Simulation summary

r²SCAN run on tetragonal ScAu₂ in I4/mmm finished: ħω_ph at 50% of cumulative ρ(77 K) = 9.4 meV
r²SCAN run on monoclinic Na₂Ti₃O₇ in P2₁/m finished: O rms displacement from equilibrium along a, ⟨u_a²⟩^(1/2), at 298 K = 0.087 Å, rms vibrational amplitude of O in the b direction at 298 K = 0.096 Å, 298 K rms displacement ⟨u_c²⟩^(1/2) of oxygen atoms = 0.088 Å
r²SCAN run on orthorhombic Cu₂SiSe₃ in Cmc2₁, 600 K finished: lattice thermal conductivity (k_L) = 1.9 W/m-K, lattice contribution to thermal conductivity in the isotopically pure limit = 1.9 W/m-K, κ_lat (grain size 100 nm) = 1.2 W/m-K, lattice thermal diffusivity α_L = 0.98 mm²/s, constant-volume volumetric heat capacity ρc_v = 1.96 MJ/(m³ K), anharmonic linewidth/frequency (heat-capacity-weighted, %) = 6.9
r²SCAN run on monoclinic Cd₅(BO₃)₃F in Cm (remark: has imaginary modes) finished: wavenumber of the most imaginary phonon mode = -41 cm^-1, phonon cut-off frequency ν_max = 1353 cm^-1, highest LO phonon frequency at Γ = 1349 cm^-1
r2SCAN+rVV10 run on Cr2Te2BrCl in Pmm2, at 600 K (remark: metallic, and in good metals electrons carry most of the heat; the lattice part leaves out scattering by electrons, so may be too high) finished: lattice thermal conductivity κ_L in the a direction = 6.1 W/m-K, κ_L,b = 3.0 W/m-K, κ_ph ∥ c = 0.56 W/m-K
r2SCAN+U run on orthorhombic YCoO₃, 600 K finished: 50% thermal conductivity accumulation frequency = 85 cm^-1, 90% thermal conductivity accumulation frequency = 278 cm^-1
r²SCAN run on tetragonal Ta₄Ir₅Sb₅ in I4̄ finished: single-crystal elastic constant C16 = -10.8 GPa
r²SCAN run on In3ZrF7 in P1 finished: refractive index with the optical electric field at polar angle 54° from the z-axis and azimuthal angle 85° from the x-axis = 1.913, refractive index with the optical electric field at polar angle 49° from the z-axis and azimuthal angle −43° from the x-axis = 2.037, refractive index with the optical electric field at polar angle 61° from the z-axis and azimuthal angle −161° from the x-axis = 2.105